Computed values

We ran r2SCAN+rVV10 shifted to the HSE06 gap on CdAt2 (R-3m) and found that its refractive index at long wavelengths is 2.47, its electronic permittivity is 6.10, its refractive index at 589 nm is 2.70, its birefringence at long wavelengths is 0.030, its birefringence at 589 nm is 0.032 and its onset of direct absorption at 1 per μm is 2.39 eV.

When tetragonal Au1 Cl6 Cs2 Cu1 (I4/mmm, no. 139) is calculated with r2SCAN+rVV10 shifted to the HSE06 gap, the refractive index at long wavelengths is 3.24, the electronic permittivity is 10.5, the birefringence at long wavelengths is 1.799, the birefringence at 589 nm is 1.069, the onset of direct absorption at 1 per μm is 0.88 eV and the calculated onset above band gap is 0.04 eV.

We ran r2SCAN shifted to the HSE06 gap+SOC on K2NaIrH6 (Fm-3m) and found that its refractive index at long wavelengths is 1.83, its electronic permittivity is 3.34, its refractive index at 589 nm is 1.87, its Abbe number is 27, its onset of direct absorption at 1 per μm is 4.82 eV and its calculated onset above band gap is 1.26 eV.

We ran r2SCAN+rVV10 shifted to the HSE06 gap on monoclinic As2 Ba1 (Pc, no. 7) and found that its refractive index at long wavelengths is 3.44, its electronic permittivity is 11.9, its refractive index at 589 nm is 3.86, its birefringence at long wavelengths is 0.607, its birefringence at 589 nm is 0.675 and its onset of direct absorption at 1 per μm is 0.94 eV.

When triclinic C20H14MnO10 (P-1, no. 2) is calculated with r2SCAN+rVV10 shifted to the HSE06 gap, the refractive index at long wavelengths is 1.82, the electronic permittivity is 3.31, the refractive index at 589 nm is 1.89, the birefringence at long wavelengths is 0.553, the birefringence at 589 nm is 0.658 and the onset of direct absorption at 1 per μm is 2.40 eV.

When LiSeH (Ama2) is calculated with r2SCAN shifted to the HSE06 gap, the refractive index at long wavelengths is 1.83, the electronic permittivity is 3.36, the refractive index at 589 nm is 1.88, the birefringence at long wavelengths is 0.050, the birefringence at 589 nm is 0.047 and the Abbe number is 26.

We ran r2SCAN+rVV10 shifted to the HSE06 gap on triclinic C13H13F3N2O2 (P-1, no. 2) and found that its refractive index at long wavelengths is 1.73, its electronic permittivity is 3.00, its refractive index at 589 nm is 1.78, its birefringence at long wavelengths is 0.368, its birefringence at 589 nm is 0.429 and its Abbe number is 18.

When CuNiO2 (C2/m) is calculated with r2SCAN+U shifted to the HSE06 gap, the refractive index at long wavelengths is 2.34, the electronic permittivity is 5.46, the refractive index at 589 nm is 2.46, the birefringence at long wavelengths is 0.390, the birefringence at 589 nm is 0.497 and the Abbe number is 13.

We ran r2SCAN shifted to the HSE06 gap on hexagonal Cu1 Er3 S7 Si1 (P63, no. 173) and found that its refractive index at long wavelengths is 2.57, its electronic permittivity is 6.60, its refractive index at 589 nm is 2.71, its birefringence at long wavelengths is 0.064, its birefringence at 589 nm is 0.083 and its Abbe number is 15.

We ran r2SCAN shifted to the HSE06 gap on rhombohedral Ag1 Br6 Li2 Rh1 (R3, no. 146) and found that its refractive index at long wavelengths is 2.28, its electronic permittivity is 5.22, its refractive index at 589 nm is 2.55, its birefringence at long wavelengths is 0.039, its birefringence at 589 nm is 0.058 and its onset of direct absorption at 1 per μm is 2.55 eV.

We ran r2SCAN shifted to the HSE06 gap on Rb4AcNp3O12 (Im-3m) and found that its refractive index at long wavelengths is 1.99, its electronic permittivity is 3.98, its refractive index at 589 nm is 2.06, its Abbe number is 18, its onset of direct absorption at 1 per μm is 2.99 eV and its calculated onset above band gap is 0.07 eV.

When monoclinic Ag1 Ga1 S1 Te1 (Cc, no. 9) is calculated with r2SCAN+rVV10 shifted to the HSE06 gap, the refractive index at long wavelengths is 2.77, the electronic permittivity is 7.65, the refractive index at 589 nm is 3.18, the birefringence at long wavelengths is 0.095, the birefringence at 589 nm is 0.121 and the onset of direct absorption at 1 per μm is 1.82 eV.